Calculations on the CsCl-type NiAl Σ3 (112)[1-10] symmetric tilt boundary with interstitial B (boundary loaded with 4.98 solute atoms per nm²) with LAK + Landauer transport (remark: the same calculation in r2SCAN missed its lab check on pure metals' clean boundaries; may not be converged) yield a change in specific resistance relative to the clean grain boundary of 0.338 fΩ m², a RA of 0.644 fΩ m², a mean reflection coefficient for electrons of 40.2 % and an areal Landauer conductance of 0.6247 ×10¹⁵ S/m².